First-principles data

ZrNa$_{2}$Si$_{4}$O$_{11}$ [C2/c] was studied in r2SCAN shifted to the HSE06 gap, where its photon energy at which the direct absorption coefficient reaches 1 μm⁻¹ equals 6.94 eV, its calculated optical absorption onset relative to E$_{g}$ equals 0.52 eV, its photon energy at which the direct absorption coefficient reaches 10 μm⁻¹ equals 7.31 eV, its optical absorption coefficient for vertical transitions at a wavelength of 589 nm equals 0.00 per μm and its maximum theoretical PV efficiency for a 0.5-micrometer-thick absorber (direct absorption only) equals 0.0 %.
BeCsPO$_{4}$ [Pnma] was studied in r2SCAN shifted to the HSE06 gap, where its photon energy at which the direct absorption coefficient reaches 1 μm⁻¹ equals 8.31 eV, its calculated optical absorption onset relative to E$_{g}$ equals 1.19 eV, its photon energy at which the direct absorption coefficient reaches 10 μm⁻¹ equals 8.75 eV, its optical absorption coefficient for vertical transitions at a wavelength of 589 nm equals 0.00 per μm and its maximum theoretical PV efficiency for a 0.5-micrometer-thick absorber (direct absorption only) equals 0.0 %.
Within r2SCAN shifted to the HSE06 gap, SrPd(SO4)2 [R-3] is found to have a photon energy at which the direct absorption coefficient reaches 1 μm⁻¹ of 3.55 eV, a calculated optical absorption onset relative to E$_{g}$ of 0.06 eV, a photon energy at which the direct absorption coefficient reaches 10 μm⁻¹ of 4.36 eV, an optical absorption coefficient for vertical transitions at a wavelength of 589 nm of 0.00 per μm and a maximum theoretical PV efficiency for a 0.5-micrometer-thick absorber (direct absorption only) of 1.0 %.
Gd3MgAlS7 [P63] was studied in r2SCAN shifted to the HSE06 gap, where its photon energy at which the direct absorption coefficient reaches 1 μm⁻¹ equals 3.91 eV, its calculated optical absorption onset relative to E$_{g}$ equals 0.47 eV, its photon energy at which the direct absorption coefficient reaches 10 μm⁻¹ equals 4.20 eV, its optical absorption coefficient for vertical transitions at a wavelength of 589 nm equals 0.00 per μm and its maximum theoretical PV efficiency for a 0.5-micrometer-thick absorber (direct absorption only) equals 0.1 %.
C$_{10}$H$_{11}$N$_{3}$O$_{4}$ [P$\bar{1}$] was studied in r2SCAN+rVV10 shifted to the HSE06 gap, where its photon energy at which the direct absorption coefficient reaches 1 μm⁻¹ equals 3.98 eV, its calculated optical absorption onset relative to E$_{g}$ equals 0.07 eV, its photon energy at which the direct absorption coefficient reaches 10 μm⁻¹ equals 3.98 eV, its optical absorption coefficient for vertical transitions at a wavelength of 589 nm equals 0.00 per μm and its maximum theoretical PV efficiency for a 0.5-micrometer-thick absorber (direct absorption only) equals 0.0 %.
C$_{7}$H$_{10}$B$_{2}$O$_{5}$ [P$\bar{1}$] was studied in r2SCAN+rVV10 shifted to the HSE06 gap, where its photon energy at which the direct absorption coefficient reaches 1 μm⁻¹ equals 4.63 eV, its calculated optical absorption onset relative to E$_{g}$ equals 0.03 eV, its photon energy at which the direct absorption coefficient reaches 10 μm⁻¹ equals 4.68 eV, its optical absorption coefficient for vertical transitions at a wavelength of 589 nm equals 0.00 per μm and its maximum theoretical PV efficiency for a 0.5-micrometer-thick absorber (direct absorption only) equals 0.0 %.
Within r2SCAN shifted to the HSE06 gap, AlY$_{3}$O$_{6}$ [Cmc2$_{1}$] is found to have a photon energy at which the direct absorption coefficient reaches 1 μm⁻¹ of 6.51 eV, a calculated optical absorption onset relative to E$_{g}$ of 0.43 eV, a photon energy at which the direct absorption coefficient reaches 10 μm⁻¹ of 6.70 eV, an optical absorption coefficient for vertical transitions at a wavelength of 589 nm of 0.00 per μm and a maximum theoretical PV efficiency for a 0.5-micrometer-thick absorber (direct absorption only) of 0.0 %.
Within r2SCAN+U shifted to the HSE06 gap, eldfellite-type NaVS$_{2}$O$_{8}$ is found to have a photon energy at which the direct absorption coefficient reaches 1 μm⁻¹ of 3.76 eV, a calculated optical absorption onset relative to E$_{g}$ of 0.55 eV, a photon energy at which the direct absorption coefficient reaches 10 μm⁻¹ of 4.81 eV, an optical absorption coefficient for vertical transitions at a wavelength of 589 nm of 0.00 per μm and a maximum theoretical PV efficiency for a 0.5-micrometer-thick absorber (direct absorption only) of 0.2 %.
C$_{8}$H$_{8}$ClNO [Cc] was studied in r2SCAN+rVV10 shifted to the HSE06 gap, where its photon energy at which the direct absorption coefficient reaches 1 μm⁻¹ equals 4.60 eV, its calculated optical absorption onset relative to E$_{g}$ equals 0.05 eV, its photon energy at which the direct absorption coefficient reaches 10 μm⁻¹ equals 4.63 eV, its optical absorption coefficient for vertical transitions at a wavelength of 589 nm equals 0.00 per μm and its maximum theoretical PV efficiency for a 0.5-micrometer-thick absorber (direct absorption only) equals 0.0 %.
Within r2SCAN+U shifted to the HSE06 gap, UYCl$_{6}$ [R$\bar{3}$] is found to have a photon energy at which the direct absorption coefficient reaches 1 μm⁻¹ of 3.01 eV, a calculated optical absorption onset relative to E$_{g}$ of 0.01 eV, a photon energy at which the direct absorption coefficient reaches 10 μm⁻¹ of 3.21 eV, an optical absorption coefficient for vertical transitions at a wavelength of 589 nm of 0.00 per μm and a maximum theoretical PV efficiency for a 0.5-micrometer-thick absorber (direct absorption only) of 4.4 %.
Within r2SCAN shifted to the HSE06 gap, LiSCN [Pnma] is found to have a photon energy at which the direct absorption coefficient reaches 1 μm⁻¹ of 5.32 eV, a calculated optical absorption onset relative to E$_{g}$ of 0.63 eV, a photon energy at which the direct absorption coefficient reaches 10 μm⁻¹ of 5.57 eV, an optical absorption coefficient for vertical transitions at a wavelength of 589 nm of 0.00 per μm and a maximum theoretical PV efficiency for a 0.5-micrometer-thick absorber (direct absorption only) of 0.0 %.
GaO$_{3}$H$_{3}$ [R$\bar{3}$] was studied in r2SCAN shifted to the HSE06 gap, where its photon energy at which the direct absorption coefficient reaches 1 μm⁻¹ equals 6.41 eV, its calculated optical absorption onset relative to E$_{g}$ equals 0.26 eV, its photon energy at which the direct absorption coefficient reaches 10 μm⁻¹ equals 6.89 eV, its optical absorption coefficient for vertical transitions at a wavelength of 589 nm equals 0.00 per μm and its maximum theoretical PV efficiency for a 0.5-micrometer-thick absorber (direct absorption only) equals 0.0 %.
BaPtH6 (barium platinum hydride) [R-3m, #166] was studied in r2SCAN shifted to the HSE06 gap, where its photon energy at which the direct absorption coefficient reaches 1 μm⁻¹ equals 4.16 eV, its calculated optical absorption onset relative to E$_{g}$ equals 0.24 eV, its photon energy at which the direct absorption coefficient reaches 10 μm⁻¹ equals 4.25 eV, its optical absorption coefficient for vertical transitions at a wavelength of 589 nm equals 0.00 per μm and its maximum theoretical PV efficiency for a 0.5-micrometer-thick absorber (direct absorption only) equals 0.0 %.
Within r2SCAN+rVV10 shifted to the HSE06 gap, C$_{14}$H$_{18}$F$_{6}$N$_{2}$O$_{2}$ [P$\bar{1}$] is found to have a photon energy at which the direct absorption coefficient reaches 1 μm⁻¹ of 5.69 eV, a calculated optical absorption onset relative to E$_{g}$ of 0.06 eV, a photon energy at which the direct absorption coefficient reaches 10 μm⁻¹ of 5.72 eV, an optical absorption coefficient for vertical transitions at a wavelength of 589 nm of 0.00 per μm and a maximum theoretical PV efficiency for a 0.5-micrometer-thick absorber (direct absorption only) of 0.0 %.
Within r2SCAN shifted to the HSE06 gap, Hg$_{2}$RbO$_{2}$ [P$\bar{1}$] is found to have a photon energy at which the direct absorption coefficient reaches 1 μm⁻¹ of 2.80 eV, a calculated optical absorption onset relative to E$_{g}$ of 0.25 eV, a photon energy at which the direct absorption coefficient reaches 10 μm⁻¹ of 3.00 eV, an optical absorption coefficient for vertical transitions at a wavelength of 589 nm of 0.00 per μm and a maximum theoretical PV efficiency for a 0.5-micrometer-thick absorber (direct absorption only) of 6.4 %.
Within r2SCAN+rVV10 shifted to the HSE06 gap, C9H6DyN3O7 [P-1] (remark: 4f levels left out) is found to have a photon energy at which the direct absorption coefficient reaches 1 μm⁻¹ of 3.26 eV, a calculated optical absorption onset relative to E$_{g}$ of 0.02 eV, a photon energy at which the direct absorption coefficient reaches 10 μm⁻¹ of 3.39 eV, an optical absorption coefficient for vertical transitions at a wavelength of 589 nm of 0.00 per μm and a maximum theoretical PV efficiency for a 0.5-micrometer-thick absorber (direct absorption only) of 2.5 %.
Within r2SCAN+rVV10 shifted to the HSE06 gap, LiNaCs$_{2}$Te$_{2}$ [Ibam] is found to have a photon energy at which the direct absorption coefficient reaches 1 μm⁻¹ of 3.15 eV, a calculated optical absorption onset relative to E$_{g}$ of 0.13 eV, a photon energy at which the direct absorption coefficient reaches 10 μm⁻¹ of 3.69 eV, an optical absorption coefficient for vertical transitions at a wavelength of 589 nm of 0.00 per μm and a maximum theoretical PV efficiency for a 0.5-micrometer-thick absorber (direct absorption only) of 3.0 %.
TlLiGeF$_{6}$ [P312] was studied in r2SCAN shifted to the HSE06 gap, where its photon energy at which the direct absorption coefficient reaches 1 μm⁻¹ equals 6.44 eV, its calculated optical absorption onset relative to E$_{g}$ equals 0.22 eV, its photon energy at which the direct absorption coefficient reaches 10 μm⁻¹ equals 6.46 eV, its optical absorption coefficient for vertical transitions at a wavelength of 589 nm equals 0.00 per μm and its maximum theoretical PV efficiency for a 0.5-micrometer-thick absorber (direct absorption only) equals 0.0 %.
CsAmS$_{2}$O$_{8}$ [P$\bar{3}$] was studied in r2SCAN shifted to the HSE06 gap, where its photon energy at which the direct absorption coefficient reaches 1 μm⁻¹ equals 5.33 eV, its calculated optical absorption onset relative to E$_{g}$ equals 1.82 eV, its photon energy at which the direct absorption coefficient reaches 10 μm⁻¹ equals 5.42 eV, its optical absorption coefficient for vertical transitions at a wavelength of 589 nm equals 0.00 per μm and its maximum theoretical PV efficiency for a 0.5-micrometer-thick absorber (direct absorption only) equals 0.1 %.
Within r2SCAN+rVV10 shifted to the HSE06 gap, C$_{18}$H$_{10}$FeN$_{6}$Pd [Pnnm] is found to have a photon energy at which the direct absorption coefficient reaches 1 μm⁻¹ of 3.48 eV, a calculated optical absorption onset relative to E$_{g}$ of 0.04 eV, a photon energy at which the direct absorption coefficient reaches 10 μm⁻¹ of 3.69 eV, an optical absorption coefficient for vertical transitions at a wavelength of 589 nm of 0.00 per μm and a maximum theoretical PV efficiency for a 0.5-micrometer-thick absorber (direct absorption only) of 1.3 %.
KRbAs$_{2}$O$_{6}$ [C2/c] was studied in r2SCAN shifted to the HSE06 gap, where its photon energy at which the direct absorption coefficient reaches 1 μm⁻¹ equals 5.64 eV, its calculated optical absorption onset relative to E$_{g}$ equals 0.34 eV, its photon energy at which the direct absorption coefficient reaches 10 μm⁻¹ equals 6.29 eV, its optical absorption coefficient for vertical transitions at a wavelength of 589 nm equals 0.00 per μm and its maximum theoretical PV efficiency for a 0.5-micrometer-thick absorber (direct absorption only) equals 0.0 %.
SbPO$_{4}$ [Cmcm] was studied in r2SCAN shifted to the HSE06 gap, where its photon energy at which the direct absorption coefficient reaches 1 μm⁻¹ equals 5.18 eV, its calculated optical absorption onset relative to E$_{g}$ equals 0.16 eV, its photon energy at which the direct absorption coefficient reaches 10 μm⁻¹ equals 5.28 eV, its optical absorption coefficient for vertical transitions at a wavelength of 589 nm equals 0.00 per μm and its maximum theoretical PV efficiency for a 0.5-micrometer-thick absorber (direct absorption only) equals 0.0 %.
Within r2SCAN+U shifted to the HSE06 gap, MgMn$_{3}$O$_{13}$P$_{3}$ [P2$_{1}$/m] is found to have a photon energy at which the direct absorption coefficient reaches 1 μm⁻¹ of 3.04 eV, a calculated optical absorption onset relative to E$_{g}$ of 0.11 eV, a photon energy at which the direct absorption coefficient reaches 10 μm⁻¹ of 3.74 eV, an optical absorption coefficient for vertical transitions at a wavelength of 589 nm of 0.00 per μm and a maximum theoretical PV efficiency for a 0.5-micrometer-thick absorber (direct absorption only) of 4.3 %.
CrRa$_{2}$F$_{6}$ [Cmce] was studied in r2SCAN+U shifted to the HSE06 gap, where its photon energy at which the direct absorption coefficient reaches 1 μm⁻¹ equals 3.85 eV, its calculated optical absorption onset relative to E$_{g}$ equals 0.10 eV, its photon energy at which the direct absorption coefficient reaches 10 μm⁻¹ equals 3.89 eV, its optical absorption coefficient for vertical transitions at a wavelength of 589 nm equals 0.00 per μm and its maximum theoretical PV efficiency for a 0.5-micrometer-thick absorber (direct absorption only) equals 0.2 %.